Crystal & Case & Theory & Remark & Result \\
\hline
Si$_2$N$_2$O/Si(001) interface & Si dangling bond (backed by three Si, a centre of the Pb family) with P in place of the Si near the interface, 0.9 Å into the Si from interface 1 & DFT-HSE06 & one site in one model; not checked against measurements & passivation reaction energy (negative if exothermic) exchanging atoms with black P and Si (Fermi level at mid-gap of Si) -1.02 eV \\
Ti diffusion along the Σ5 (001) twist grain boundary in fcc Rh & - & DFT-r2SCAN & this method missed its lab check & energy penalty for substitutional occupancy by Ti relative to its most stable state there 0.00 eV; substitutional titanium–rhodium vacancy pair energy relative to the most stable titanium state there 1.24 eV \\